DFT results

1. Gd$_{2}$HfO$_{5}$ (space group Pnma): r2SCAN meta-GGA spacing between the uppermost valence band and the next one of like spin 0.00 eV
2. AlCrF$_{6}$ (space group Fm-3m): r2SCAN+U spacing between the uppermost valence band and the next one of like spin 0.13 eV
3. Cs2KUCl6 (space group Fm-3m): r2SCAN+U spacing between the uppermost valence band and the next one of like spin 0.00 eV
4. Ca2MnTa2O8 (space group C2/c): r2SCAN+U spacing between the uppermost valence band and the next one of like spin 0.00 eV
5. K$_{3}$Y$_{3}$TcO$_{8}$ (space group R-3m): r2SCAN meta-GGA spacing between the uppermost valence band and the next one of like spin 0.08 eV
6. NaTl3Np2Te6 (space group C2/m): r2SCAN+rVV10 spacing between the uppermost valence band and the next one of like spin 0.08 eV
7. MnInF3 (space group P-1): r2SCAN+U+rVV10 spacing between the uppermost valence band and the next one of like spin 0.15 eV
8. URuS$_{3}$ (space group Pnma): r2SCAN meta-GGA spacing between the uppermost valence band and the next one of like spin 0.05 eV